{"formula": "an extra Ca atom in amorphous Ta3N5", "case": "charge +2, mean over cells", "xc": "r²SCAN", "remark": "not checked against measurements; a learned potential made the glass; a lower path may be missing", "barrier to migrate 10 Å from its lowest site [eV]": 5.11}
{"formula": "c-indium oxide", "case": "pair made of a germanium substitutional on indium and a magnesium substitutional on indium, charge +1, spin 1/2, on the In site with 6 O at a mean 2.18 Å and the In site with 6 O at a mean 2.19 Å, about C1 symmetry, nucleus: In with 6 O at 2.16 to 2.32 Å, 2.32 Å from the atom with the most spin", "xc": "HSE06", "remark": "a lower, rearranged state exists", "quadrupole coupling eQVzz/h of ¹¹⁵In [MHz]": 177, "field-gradient asymmetry η": 0.49, "net spin on the atom (in its Voronoi cell) [electrons]": -0.005, "net s spin on the atom (in its PAW sphere) [electrons]": -0.002, "net p spin on the atom (in its PAW sphere) [electrons]": -0.004, "net d spin on the atom (in its PAW sphere) [electrons]": -0.001}
{"formula": "pristine (0001) facet of Co", "case": "ordered monolayer of the carboxylic acid C12H24O3 (R-COOH → RCOO* + ½ H2, R = 11-hydroxyundecyl), 5.44 molecules per nm², 2 per cell", "xc": "optB88-vdW on rev-vdW-DF2 geometries", "remark": "not checked against measurements; uncertain by about 0.2 μB", "change in the ferromagnetic slab's spin moment on coating [μB per molecule]": -0.1}
{"formula": "reaction HI* → H* + I* on Al/Cu-terminated η2-CuAl(001) (axes b < c < a)", "xc": "harmonic transition-state theory on r2SCAN+rVV10//rev-vdW-DF2", "remark": "the same calculation in rev-vdW-DF2 missed its lab check on barriers; the saddle is mainly another motion than the bond's breaking", "log10 of the forward rate constant in s⁻¹ (200 °C)": 11.9, "log10 of the forward rate constant in s⁻¹ (300 °C)": 12.0, "log10 of the forward rate constant in s⁻¹ (400 °C)": 12.1, "log10 of the backward rate constant in s⁻¹ (300 °C, per site at unit coverages)": -2.8, "log10 of the reaction probability per collision from the gas (300 °C)": -0.1}
{"formula": "elementary step N2O* → NO* + N* on CH3-covered Ru(0001) with 5.9 preadsorbed CH3 per nm²", "case": "1.02 nm² cell", "xc": "r2SCAN+rVV10//rev-vdW-DF2", "remark": "not checked against measurements", "reaction energy (each species adsorbed separately) [eV]": -2.17}
{"formula": "Sc impurity in the Σ5 (001) twist GB of bcc Mo", "case": "one solute atom per 0.99 nm²", "xc": "r²SCAN", "remark": "not checked against measurements", "free-surface segregation energy from a substitutional site in bulk Mo (negative if bound) (solute left where the cleavage finds it) [eV]": -1.46}
{"formula": "La on Hf's site near the interface of monoclinic HfO2(001) on amorphous SiO2", "case": "0.9 Å into the monoclinic HfO2 from interface 2, at a site bonded to 7 O", "xc": "HSE06", "remark": "one site in one model", "net spin moment (charge state -1) [μB]": 0.00, "length of the La atom's shortest bond, to O (charge state -1) [Å]": 2.172, "intrinsic atomic orbital (IAO) charge of the La atom (charge state -1) [e]": 1.16}
{"formula": "amorphous-phase GeS2", "case": "one triplet O2 molecule, at one cell's bottleneck, centred 2.62 Å from the nearest atom of the undisturbed glass, closest contact O to S 2.84 Å", "xc": "transition-state theory on r2SCAN+rVV10", "remark": "not checked against measurements; a learned potential made the glass; the search can miss sites where the gas takes an electron or reacts; the top is approximate, as no saddle converged; uncertain by an order of magnitude or more; a real film may be far more permeable", "log10 of the permeability in mol/(m s Pa) (that cell's, dilute gas, 25 °C)": -19.6, "log10 of the permeability in mol/(m s Pa) (that cell's, dilute gas, 200 °C)": -17.8, "log10 of the permeability in mol/(m s Pa) (that cell's, dilute gas, 400 °C)": -16.8}
{"formula": "β-Si3N4(10-10) with a mixed termination of 4.5 NH2 nm⁻² and 4.5 NH nm⁻²", "case": "etch step (*N)SiF3 + HF(g) + H2O(g) → *NH + H2O(g) + SiF4(g) (HF breaking the last Si-N back bond, with H2O as the proton's relay; once the site has reacted with 2 HF; the site also has a dative bond to *NH2), 1.32 nm² cell", "xc": "r2SCAN+rVV10", "change in the cell's outward dipole (after the step, with any gaseous product gone, from the surface before the step) [e Å]": 0.22}
{"formula": "bare NiSi (010) substrate (Pnma axes, b < a, c)", "case": "surface Si atom (bonded to 4 Ni and Si, and to B of the adsorbate; 0.1 Å below the adsorbate-free surface's top heavy atom) beside intact adsorbed BH3, coverage 0.89 per nm²", "xc": "r2SCAN+rVV10", "remark": "the thin slab distorts; the surface is metastable, as it has a lower form", "shortest bond length Si-Ni [Å]": 2.28, "longest bond length Si-Ni [Å]": 2.37, "bond length Si-Si [Å]": 2.45, "bond length Si-B (to the adsorbate) [Å]": 2.05}
{"formula": "near-interface Al_Hf in an a-HfO2/a-InGaZn4O7 stack", "case": "1.0 Å into the amorphous HfO2 from interface 1, at a site bonded to 5 O, Fermi level at the VBM of amorphous InGaZn4O7, against fcc Al and hcp Hf", "xc": "r²SCAN", "remark": "one site in one model; not checked against measurements", "formation energy (charge 0) [eV]": 3.49, "formation energy (charge -1) [eV]": 3.73}
{"formula": "single Ti adatom on bare CoSi2(111), ending in a Si-Co-Si trilayer", "xc": "RPBE", "remark": "the same calculation in r2SCAN+rVV10 missed its lab check on barriers", "hopping diffusion barrier in the easiest direction [eV]": 1.612}